Computed values

[r2SCAN meta-GGA] Cu2BaGeSe4 (space group P3_121): lattice thermal conductivity along a at 300 K by the Boltzmann equation in r2SCAN = 1.38 W/(m K), lattice thermal conductivity along b at 300 K by the Boltzmann equation in r2SCAN = 1.38 W/(m K), lattice thermal conductivity along c at 300 K by the Boltzmann equation in r2SCAN = 1.43 W/(m K), free path beyond which half of the heat is carried at 300 K by the Boltzmann equation in r2SCAN = 52.9 nm, mean lattice thermal conductivity with one isotope of each element at 300 K by the Boltzmann equation in r2SCAN = 1.40 W/(m K), share of the heat-carrying phonons' scattering that is by four-phonon collisions at 300 K by the Boltzmann equation in r2SCAN = 6.9 %